First-principles data

| formula | symmetry | system | theory | remark | result |
|---|---|---|---|---|---|
| cubic In₂O₃ | - | molybdenum–fluorine complex (Mo_{In}–Fᵢ), charge 0, spin 1, on the In site with 6 O at a mean 2.19 Å, about C1 symmetry | r2SCAN on HSE06 geometries | - | total net spin on fluorine atoms 0.03 electrons; total net spin on indium atoms 0.07 electrons; total net spin on molybdenum atoms 1.61 electrons; total net spin on oxygen atoms 0.29 electrons |
| monoclinic HfO2 | P21/c | Zr on Hf's site next to a vacancy of O, charge -1, spin 1/2, on the O site with 4 Hf at a mean 2.20 Å, about C1 symmetry, nucleus: Hf with 7 O at 2.05 to 2.26 Å, 3.41 Å from the atom with the most spin | HSE06 hybrid DFT | - | local spin population from Voronoi analysis 0.003 electrons; d-orbital spin population in the atom's PAW sphere 0.003 electrons |
| sinoite (Si₂N₂O) | - | aluminum–oxygen complex (AlSi–ON), in its lowest form at each charge | HSE06 hybrid DFT | not checked against measurements | relaxation volume for q = +1, E_F at the VBM 1.6 Å³; relaxation volume in charge state +1 with the Fermi level at the conduction band minimum 10.9 Å³ |
| single Co adatom on the Cu_0.75Pb_0.25 top layer of Cu(111) | - | - | r2SCAN+rVV10 | the added element's arrangement is assumed | shortest interatomic distance to Cu at the equilibrium adsorption site (lowest in energy) 2.39 Å; adatom height at the lowest-energy site, relative to the outermost atom of the clean surface 0.82 Å; Bader charge in the ground-state adsorption site 0.16 e; magnitude of the adatom's Hirshfeld magnetic moment (spin only) at the lowest-energy site 2.03 μ_B |
| the aqueous cleavage of the Si-O bond of Si(CH2NH2)(OH)2-OSiH3 (a cluster model of a low-k film or a silane's monolayer) by H3PO4 | - | 3 further explicit waters, etchant at 1 mol/L, associative path | ωB97M-V/C-PCM//B3LYP-D4 | this method missed its lab check | Gibbs free energy of association of the separated reactants into the reactant complex at 25 °C -40.9 kJ/mol; G(TS1) − G(separated reactants) for Si–O formation at 25 °C -11.6 kJ/mol; Gibbs energy of the addition intermediate at 25 °C measured from the isolated reactants -22.0 kJ/mol; relative Gibbs energy of TS2 (Si-O cleavage and H transfer, 25 °C, separated reactants = 0) 10.7 kJ/mol; G_rel of the product complex (25 °C, reference: infinitely separated reactants) -26.7 kJ/mol |
| NiAl intermetallic | Pm3̄m | scandium dopant on an aluminum site (ScAl) | PBEsol on r2SCAN geometries | not checked against measurements | solution energy of Sc relative to bulk Sc and bulk Al 0.53 eV |
| zirconium silicide ZrSi₂ | Cmcm | hafnium dopant on a silicon site (HfSi), the lowest of the inequivalent sites | r2SCAN meta-GGA | not checked against measurements | solution energy of Hf relative to bulk Hf and bulk Si 1.20 eV |
| N substituting for O near the interface of Al₂O₃ on Al₀.₂₅Ga₀.₇₅N(0001) | - | 2.9 Å into the amorphous Al2O3 from interface 2, the N face, (000-1), of Al0.25Ga0.75N against Al2O3, at a site bonded to 3 Al | r2SCAN meta-GGA | one site in one model; includes a wider rearrangement of the stack; not converged with the cell's size; its depth differs with its charge; the same calculation in HSE06 missed its lab check | U_eff = E(q+1) + E(q−1) − 2E(q) at q = +2 1.20 eV |
| a free-standing (111) film of 6 cation layers cut from polar orthorhombic (Pca21) ZrO2 | - | polar axis c, 1×2 cell, with 2 × (OH⁻ added on the positive face and H⁺ added on the negative face), doped with 2 Y for Zr and 1 O vacancy per 92 Å² cell, dopants in the outermost cation layer at the polarization's positive face | r2SCAN+rVV10 | not checked against measurements | mean doping-induced bond-vector change in cation layer 1 from the positive polar face 0.33 Å; mean doping-induced bond-vector change in cation layer 2 from the positive polar face 0.07 Å; mean doping-induced bond-vector change in cation layer 3 from the positive polar face 0.02 Å; mean doping-induced bond-vector change in cation layer 4 from the positive polar face 0.00 Å; mean doping-induced bond-vector change in cation layer 5 from the positive polar face 0.00 Å; mean doping-induced bond-vector change in cation layer 6 from the positive polar face 0.00 Å |
| Ga at the (10-12)[1-210] symmetric tilt grain boundary in hcp Ru | - | substituting for Ru 3.4 Å from the boundary plane, one solute atom per 0.69 nm² | r2SCAN meta-GGA | this method missed its lab check | energy change on moving the solute from a substitutional site in bulk Ru to the segregation site -0.16 eV |
| polar orthorhombic HfO₂ (space group Pca2_1) with 12.5% of the cations replaced by Gd and 6.25% of the anions replaced by F | - | stress-free, one quasi-random Hf28Gd4O60F4 cell | r2SCAN meta-GGA | not checked against measurements | lattice constant a 5.284 Å; lattice constant b 5.087 Å; cell length c 5.128 Å |
| Ti substituting for Hf in a stack of monoclinic HfO₂(010) sandwiched between Mo(110) electrodes with 5.6 extra O atoms/nm² | - | 10.5 Å from the electrode's outer plane at interface 2, in the monoclinic HfO2, at a site bonded to 7 O, 9.4×10¹³ per cm² | LAK | one site in one model; a level is partly filled, so the charge isn't a whole one | Bader electrons gained by the electrode from the defect -0.17; titanium Bader charge 2.28 e |